Simulation summary

r²SCAN gives Sr₃Mg₃Mn₂Pt₄O₁₈ (space group C2/m, monoclinic) (temperature: 300) a four-phonon scattering fraction for heat-carrying modes at 300 K from the Boltzmann transport equation with r2SCAN of 5.3 % and a phonon mean free path at 50% cumulative lattice thermal conductivity at 300 K (BTE, r2SCAN) of 34.0 nm.

r²SCAN gives K₂NiF₆ (space group P3̄m1, trigonal) a magnetization M of 0.00 μB/atom.